Calculated properties

| crystal | symmetry | theory | result |
|---|---|---|---|
| CoTi3Se6 | #148 | DFT (r2SCAN) | largest spin moment within a sphere 1.86 μB |
| Na2PbNp3S8 | R3m | r2SCAN+rVV10 | theoretical band gap 0.93 eV |
| C7H11N3O3 | #2 | r2SCAN+rVV10 | mean Bader basin volume (C) 8.2 Å³; mean Bader basin volume (H) 5.8 Å³; mean Bader basin volume (O) 15.9 Å³; mean Bader basin volume (N) 11.5 Å³ |
| Pd2Pt5Sn | #55 | DFT (r2SCAN) | interband ε2 (0.5 eV) 140; interband ε2 (0.75 eV) 99; interband ε2 (1 eV) 59; interband ε2 (1.25 eV) 42; interband ε2 (1.5 eV) 33; interband ε2 (2 eV) 22 |